compound	space group	case	method	remark	result
Ag2Cr	I4/mmm, no. 139	-	hybrid DFT (HSE06)	-	density of electronic states g(E) within roughly 0.4 eV on either side of the Fermi level 0.274 states/eV per atom; maximum phonon frequency at Γ (simulation cell) 180.8 cm^-1; maximum local spin moment 4.199 μ_B
Hf6SnBi2	P-62m	P-62m order with 42% unlike pairs	DFT (r2SCAN)	-	density of electronic states g(E) within roughly 0.4 eV on either side of the Fermi level 0.577 states/eV per atom
Ti8CoIr	P21/m	-	hybrid DFT (HSE06)	-	density of electronic states g(E) within roughly 0.4 eV on either side of the Fermi level 0.784 states/eV per atom
Cr4CP3	C2, no. 5	at 8 GPa	DFT (PBEsol)	-	density of electronic states g(E) within roughly 0.4 eV on either side of the Fermi level 0.635 states/eV per atom
WTa2Hf3N6	P3m1, no. 156	-	TM	-	density of electronic states g(E) within roughly 0.4 eV on either side of the Fermi level 0.320 states/eV per atom
Al3Cu7Ru2	I-4m2, no. 119	+2% biaxial strain in the (001) plane	DFT (PBEsol)	-	density of electronic states g(E) within roughly 0.4 eV on either side of the Fermi level 0.456 states/eV per atom; maximum local spin moment 0.001 μ_B; E_strain 1.903 meV atom⁻¹; average in-plane stress (σ_xx + σ_yy)/2 (tensile > 0) 0.924 GPa
Zr3Ni4Ge2Si2	Immm	+2% biaxial strain in the (010) plane	DFT (r2SCAN)	-	density of electronic states g(E) within roughly 0.4 eV on either side of the Fermi level 0.391 states/eV per atom; E_strain 11.88 meV atom⁻¹; average in-plane stress (σ_xx + σ_yy)/2 (tensile > 0) 6.232 GPa
Yb3Ag2HgGe3	Ima2	-	MS-PBEl	-	density of electronic states g(E) within roughly 0.4 eV on either side of the Fermi level 0.479 states/eV per atom
Al8Ru2W	C2/m, no. 12	-	DFT (r2SCAN)	-	density of electronic states g(E) within roughly 0.4 eV on either side of the Fermi level 0.404 states/eV per atom
ordered Ba0.5Sr0.5Co2O4	P-31m, no. 162	-	DFT (LDA)	not the ground state	density of electronic states g(E) within roughly 0.4 eV on either side of the Fermi level 0.936 states/eV per atom; spin polarisation of the electronic states near the Fermi level -7.66 %; maximum local spin moment 1.395 μ_B
VSi7C8	P3m1, no. 156	-	DFT (LDA)	-	density of electronic states g(E) within roughly 0.4 eV on either side of the Fermi level 0.138 states/eV per atom; spin polarisation of the electronic states near the Fermi level 3.48 %; maximum local spin moment 0.332 μ_B
Pb4Ge7C5	Pm, no. 6	on the lattice of Sn4Ge7C5	hybrid DFT (HSE06)	-	density of electronic states g(E) within roughly 0.4 eV on either side of the Fermi level 0.197 states/eV per atom
Pb5S6	C2/m, no. 12	-	DFT (PBEsol)	-	density of electronic states g(E) within roughly 0.4 eV on either side of the Fermi level 0.488 states/eV per atom
Mo6Ta5Nb	Immm, no. 71	at 6 GPa	BEEF-vdW	-	density of electronic states g(E) within roughly 0.4 eV on either side of the Fermi level 0.720 states/eV per atom
Zn17Y2	R-3m, no. 166	+2.4% biaxial strain in the (0001) plane, other dimensions held	DFT (PBEsol)	-	density of electronic states g(E) within roughly 0.4 eV on either side of the Fermi level 0.254 states/eV per atom; E_strain 10.80 meV atom⁻¹; average in-plane stress (σ_xx + σ_yy)/2 (tensile > 0) 5.149 GPa
AlRe8Ti3	P3m1, no. 156	-1.5% biaxial strain in the (0001) plane	DFT (PBEsol)	doubtful: the average over energy may be far from the value at the Fermi level itself, and can even change the other way	density of electronic states g(E) within roughly 0.4 eV on either side of the Fermi level 0.799 states/eV per atom